Calculated properties

Q: What does transition-state theory on HSE06-D3(BJ)//r2SCAN+rVV10 give for the reaction [C2H3O2]* + Mo(cht)(CO)3 → [C2H3O2]Mo(cht)(CO)2* + CO (Mo(cht)(CO)3 = tricarbonyl(cycloheptatriene)molybdenum) at a full inhibitor layer of acetic acid (bound by AcOH + NH2* → C2H3O2* + NH3; 4.3 per nm²) on amorphous Si3N4 with 4.3 NH2 and 4.3 NH per nm² (1.16 nm² cell, gas at 10 Pa) (remark: not checked against measurements; an unconfirmed saddle; its edge-sharing tetrahedra may be unusually reactive; one patch of a glass that a learned potential made; the slab has a lower form; with estimated vibrations)?
A: The log10 of the net turnover frequency in s⁻¹ at 150 °C, neglecting competing reactions is -13.7, the log10 of the net turnover frequency in s⁻¹ at 250 °C, neglecting competing reactions is -11.3 and the log10 of the net turnover frequency in s⁻¹ at 350 °C, neglecting competing reactions is -9.6.

Task: estimate the r2SCAN with spin–orbit coupling result for Li5Ni3N3 (#189) (remark: not checked against measurements).
Answer: Sharvin conductance per unit area through the (0001) plane 1.28 ×10¹⁵ S/m², Sharvin conductance per unit area through the (10-10) plane 0.109 ×10¹⁵ S/m², Sharvin conductance per unit area through the (11-20) plane 0.113 ×10¹⁵ S/m², Sharvin conductance per unit area through the (10-11) plane 1.09 ×10¹⁵ S/m² and direction-averaged specific Sharvin conductance 0.652 ×10¹⁵ S/m²

Q: What does optB88-vdW//rev-vdW-DF2 give for the reaction Ta(N(CH3)2)* → Ta* + N(CH3)2* on N-terminated ε-TaN(10-11) (remark: the same calculation in rev-vdW-DF2 missed its lab check)?
A: The activation barrier relative to the adsorbed reactant is 0.98 eV.

Task: estimate the RPA on r2SCAN's orbitals result for K_i in a-SiOCN:H (11% H) (charge state q = +1, arithmetic mean over cells) (remark: not checked against measurements; the glass is a bond-switching model; from 1 of 3 cells).
Answer: correction to the r2SCAN migration barrier, 10 Å from the minimum-energy site 0.04 eV

Q: What does r²SCAN give for the Σ41 (338)[1-10] symmetric tilt grain boundary in bcc Ta (remark: may depend on the cell's size)?
A: The maximum interstitial hole radius (hole center to nearest nucleus) is 2.18 angstrom.

Q: What does TASK on r2SCAN geometries give for heavily bismuth-doped 3C-SiC (F-43m) with 0.926% carbon-site substitution (4.5×10²⁰ cm⁻³) (neutral dopants on a regular lattice, r2SCAN cell of the dopant-free crystal, SOC off) (remark: not checked against measurements; the mass is rough, as the band is strongly mixed)?
A: The v_doped/v_undoped (band velocity at the Fermi surface, supercell folding corrected) is 1.01.

Task: estimate the PBEsol on rescaled r2SCAN geometries result for migration of the hydrogen interstitial in TiAlN2 (#141) (remark: not checked against measurements).
Answer: activation barrier for 3D migration neglecting zero-point vibrational energy 0.34 eV and Em for 3D diffusion (incl. r2SCAN ZPE) 0.25 eV

Task: estimate the transition-state theory on r2SCAN+rVV10 result for the reaction Ru(EtCp)2 → C14H17Ru* + H* (by C-H scission; Ru(EtCp)2 = bis(ethylcyclopentadienyl)ruthenium) at a full inhibitor layer of hexamethyldisilazane (bound by SiMe3(NHSiMe3) → Si2C6H18N* + ½ H2; 1.9 per nm²), less one molecule per cell, on clean Ru(0001) surface (1.57 nm² slab cell, gas phase at 10 Pa) (remark: not checked against measurements; a higher saddle may lie on the way; assumes that the H is carried off; other bonds change too; with estimated vibrations).
Answer: log10 of the net turnover frequency in s⁻¹ at 150 °C, neglecting competing reactions 4.2, log10 of the net turnover frequency in s⁻¹ at 250 °C, neglecting competing reactions 4.1 and log10 of the net turnover frequency in s⁻¹ at 350 °C, neglecting competing reactions 4.1

Q: What does HSE06 on r2SCAN geometries give for an O atom (bonded to 2 In and 2 Zn; 3.94 Å from the defect) at interstitial H (charge -1; as H on metal; nearest metals In at 1.9 Å, Zn at 1.9 Å, Zn at 2.4 Å, In at 2.5 Å and Ga at 3.2 Å) in amorphous indium gallium zinc oxide with an atomic ratio of In:Ga:Zn = 5:1:6 (remark: such values missed their lab check; a learned potential made the glass; usually not the lowest form at this charge)?
A: The ¹⁷O C_Q is -3.19 MHz.

Task: estimate the r2SCAN with semicore states result for an O atom (bonded to 1 In, 2 Ga and 1 Zn at 1.87 to 2.09 Å) in amorphous In-Ga-Zn oxide (In:Ga:Zn = 2:3:1) (defect-free, quenched sample 2) (remark: such values missed their lab check; a learned potential made the glass).
Answer: ¹⁷O C_Q 2.05 MHz

Task: estimate the PBE0-D3(BJ)//ωB97X-D3(BJ) result for the electron-impact fragmentation of SiBrI3 gas into the cation SiBrI2⁺ and the atomic anion I⁻ (remark: not checked against measurements).
Answer: 0 K thermochemical threshold energy 7.26 eV

Task: estimate the r2SCAN-D4//ωB97X-D3(BJ) result for the gas-phase oxidative addition of Si2H6 to Co(CH2CHCH2)(CO)2 to form Co(CH2CHCH2)(SiH3)2(CO)2 (remark: the same calculation in ωB97M-V missed its lab check on transition metals' reaction enthalpies; the bond is only partly broken in the product).
Answer: ΔrH(298 K) -73.8 kJ mol⁻¹

Q: What does ωB97M-V//ωB97X-D3(BJ) give for anion dissociation (SiOBr⁻ → SiO + Br⁻, gas phase) (remark: not checked against measurements)?
A: The energy of dissociation at 0 K is 1.14 eV.

Task: estimate the RPBE//rev-vdW-DF2 result for the decomposition of chemisorbed or physisorbed CH3O to surface-bound HCHO and H on Ni/Si-terminated NiSi(111) (remark: not checked against measurements).
Answer: reaction energy E_rxn, non-interacting separate adsorbates -0.01 eV

Q: What does LAK on r2SCAN geometries give for an O atom (bonded to 4 Zn at 1.91 to 2.18 Å) in amorphous indium gallium zinc oxide with an atomic ratio of In:Ga:Zn = 1:1:4 (sample 4, generated by quenching, no defect introduced) (remark: such values missed their lab check; a learned potential made the glass; the sign means little, as η is near 1)?
A: The ¹⁷O C_Q is -1.12 MHz.

Q: What does scalar-relativistic r2SCAN give for an isolated system of one neutral cesium atom and one neutral lanthanum atom (lowest state found, referenced to the free atoms) (remark: not checked against measurements)?
A: The two-body interaction energy at 0.8 Å separation is 802.4 eV, the two-body interaction energy at 0.9 Å separation is 517.4 eV, the two-body interaction energy at 1 Å separation is 345.4 eV and the two-body interaction energy at 1.1 Å separation is 239.9 eV.

Q: What does PBEsol ΔSCF on r2SCAN+rVV10 geometries give for an O atom (bonded to C, and to Si of the surface) of intact adsorbed EtCOOH on bare Si(100), with buckled dimers (p(2×2)) (coverage 0.85 per nm²) (remark: not checked against measurements)?
A: The core-level O 1s binding-energy shift (relative to O bonded to C in gaseous EtCOOH) is -1.91 eV.

Q: What does r2SCAN-D4//ωB97X-D3(BJ) give for gaseous Ir(O2CH) (name: (formato)iridium) (remark: not checked against measurements; a ground state's spin is unsure)?
A: The vertical IP is 8.58 eV, the adiabatic IP is 8.10 eV, the vertical first electron affinity is 1.53 eV and the adiabatic electron affinity EA_ad (anion undergoes rearrangement) is 2.07 eV.

Task: estimate the ωB97M-V//ωB97X-D3(BJ) result for the gas-phase dissociation InMe2(SiMe3)⁺ → InMe(SiMe3)⁺ + CH3 (remark: not checked against measurements).
Answer: energy of dissociation at 0 K 0.78 eV

Task: estimate the PBEsol ΔSCF on r2SCAN+rVV10 geometries result for a C atom (bonded to H and 2 C; one of 5 alike) of intact adsorbed aniline on pristine surface of amorphous InGaZnO4 (areal coverage of 0.86 per square nanometer) (remark: its lab check passed, but had no case like this; one small patch, and a learned potential made the glass).
Answer: BE(C 1s) relative to E_vac of the surface prior to adsorption (single-line experimental calibration) 290.79 eV

Task: estimate the r2SCAN+rVV10//rev-vdW-DF2 result for the reaction Pt(MeCp)(CH3)* → Pt(CH3)* + (MeCp)* on Si-terminated PtSi(011) (axes b < a < c) (remark: the same calculation in rev-vdW-DF2 missed its lab check; the saddle has no imaginary mode on a rigid slab).
Answer: activation barrier relative to the adsorbed reactant 0.16 eV

Task: estimate the LAK on r2SCAN geometries result for an In atom (bonded to 6 O; 2.71 Å from the defect) at interstitial H (charge -1; as a hydroxyl; nearest metals In at 2.5 Å, In at 2.6 Å, In at 2.6 Å, In at 2.7 Å and In at 3.0 Å) in amorphous ternary oxide containing indium and zinc in a mole ratio of 5 to 1 (remark: such values missed their lab check, which had only other elements; a learned potential made the glass; it may ionize in a larger cell; metals trap two of the electrons, and in HSE06 such forms are almost never as stable as charge +1; includes a lasting rearrangement of the glass).
Answer: ¹¹⁵In quadrupolar coupling constant C_Q -317 MHz

Q: What does r²SCAN give for a Zn atom (bonded to 4 O; 2.31 Å from the defect) at interstitial H (charge -1; as H on metal; nearest metals Zn at 1.6 Å, Zn at 1.9 Å, Zn at 2.1 Å, Zn at 2.3 Å and Zn at 3.0 Å) in amorphous In-Ga-Zn oxide (In:Ga:Zn = 2:1:3) (remark: not checked against measurements; a learned potential made the glass; usually not the lowest form at this charge; without the cell's charged background, about 0.2 eV higher per unit of positive charge; with the core hole its sign may differ)?
A: The Zn 1s XPS binding energy shift (initial-state approximation) referenced to the mean of all Zn sites in the defect-free film is 0.28 eV and the initial-state ΔBE(Zn 1s) vs. the same atom without the defect is -0.01 eV.

Task: estimate the rev-vdW-DF2 result for a single Ti adatom on 4H-SiC(0001), with one H on each top Si atom (with any surface reaction taken into account) (remark: the same calculation in r2SCAN+rVV10 missed its lab check; it reacts with the surface, and a lower structure may well be missing).
Answer: adsorption energy relative to the isolated gas-phase atom (positive = exothermic) 1.83 eV